Simulation summary

With GGA-PBEsol, we obtain for Fe3GaTe2 (space group P63/mmc) a calculated bandgap energy of 0.00 eV.

With r²SCANh, we obtain for AlIn2P3 (space group P3m1) a calculated bandgap energy of 2.20 eV.

Calculations on Ac4As3 (space group I-43d) with r²SCAN+rVV10 yield a calculated bandgap energy of 0.00 eV.

Calculations on Sr2CaAs2 (space group I-42d) with HSE yield a calculated bandgap energy of 0.65 eV.